First-principles data

La<sub>6</sub>SbAs<sub>3</sub>Te<sub>2</sub> (C2/m, #12); r2SCAN+rVV10; N(E<sub>F</sub>) with SOC 0.37 per eV per atom
Y4BiN3 (P63/mmc); r2SCAN; N(E<sub>F</sub>) with SOC 0.28 per eV per atom
K<sub>4</sub>Pu<sub>3</sub>HfS<sub>8</sub> (potassium plutonium hafnium sulfide) (R-3m, #166); r2SCAN+rVV10; N(E<sub>F</sub>) with SOC 0.78 per eV per atom
Ba2SrIr (Immm); r2SCAN+rVV10; N(E<sub>F</sub>) with SOC 0.66 per eV per atom
intermetallic La<sub>2</sub>Pd<sub>2</sub>Pb (P4/mbm, #127); r2SCAN; N(E<sub>F</sub>) with SOC 0.54 per eV per atom
CuAg<sub>3</sub>Sb<sub>3</sub>Se<sub>8</sub> (R-3m, #166); r2SCAN; N(E<sub>F</sub>) with SOC 0.37 per eV per atom
intermetallic VPd<sub>9</sub>Au<sub>2</sub> (P4/mmm, #123); r2SCAN; N(E<sub>F</sub>) with SOC 1.03 per eV per atom
SrZn2GaSn (I4mm); r2SCAN; N(E<sub>F</sub>) with SOC 0.23 per eV per atom
SrLa2Sn2 (P4/mbm); r2SCAN; N(E<sub>F</sub>) with SOC 0.40 per eV per atom
SrCu<sub>4</sub>BiP<sub>2</sub> (strontium copper bismuth phosphide) (P4/mmm, #123); r2SCAN; N(E<sub>F</sub>) with SOC 0.30 per eV per atom
Hf2ZrCo2 (P4/mbm); r2SCAN; N(E<sub>F</sub>) with SOC 1.11 per eV per atom; spin-orbit-corrected cohesive energy E<sub>coh</sub> 5.54 eV/atom
intermetallic Ni<sub>4</sub>RhPt<sub>4</sub> (I4/mmm, #139); r2SCAN; N(E<sub>F</sub>) with SOC 1.00 per eV per atom; spin-orbit-corrected cohesive energy E<sub>coh</sub> 4.97 eV/atom
intermetallic FeCo<sub>2</sub>Pt<sub>6</sub> (Fmmm, #69); r2SCAN; N(E<sub>F</sub>) with SOC 0.52 per eV per atom; spin-orbit-corrected cohesive energy E<sub>coh</sub> 5.18 eV/atom
ordered LaSb<sub>0.5</sub>P<sub>0.5</sub> (R-3m, #166); r2SCAN+rVV10; N(E<sub>F</sub>) with SOC 0.10 per eV per atom
PtCu9Au2 (P4/mmm); r2SCAN; N(E<sub>F</sub>) with SOC 0.22 per eV per atom
Sr<sub>2</sub>Ir<sub>3</sub>AuSb<sub>4</sub> (strontium iridium gold antimonide) (P-4m2, #115); r2SCAN; N(E<sub>F</sub>) with SOC 0.45 per eV per atom
intermetallic Hf<sub>2</sub>Co<sub>2</sub>PdAl<sub>5</sub> (P4/mbm, #127); r2SCAN; N(E<sub>F</sub>) with SOC 0.34 per eV per atom
CoRh2Pt (P4/mmm); r2SCAN; N(E<sub>F</sub>) with SOC 0.80 per eV per atom; spin-orbit-corrected cohesive energy E<sub>coh</sub> 5.13 eV/atom
Mg3Au4Zn2 (C2/m); r2SCAN; N(E<sub>F</sub>) with SOC 0.27 per eV per atom
CoRhPt2 (P4/mmm); r2SCAN; N(E<sub>F</sub>) with SOC 0.90 per eV per atom; spin-orbit-corrected cohesive energy E<sub>coh</sub> 5.14 eV/atom
intermetallic Sc<sub>4</sub>Rh<sub>2</sub>PdAu (R-3m, #166); r2SCAN; N(E<sub>F</sub>) with SOC 0.56 per eV per atom
intermetallic TaVCo<sub>2</sub> (P4/mmm, #123); r2SCAN; N(E<sub>F</sub>) with SOC 0.48 per eV per atom; spin-orbit-corrected cohesive energy E<sub>coh</sub> 5.52 eV/atom
Sr2Bi4Sb (Fmmm); r2SCAN+rVV10; N(E<sub>F</sub>) with SOC 0.49 per eV per atom
ordered Sr<sub>0.8</sub>Ca<sub>0.2</sub>Au (P4/mmm, #123); r2SCAN; N(E<sub>F</sub>) with SOC 0.63 per eV per atom